Simulation summary

Calculations on nitrogen diffusion in the Cu lattice with r2SCAN meta-GGA (remark: this method missed its lab check) yield an energy of N in the substitutional position above its ground-state configuration there of 0.80 eV and an energy of the N interstitial relative to the lowest-energy N configuration there of 0.00 eV.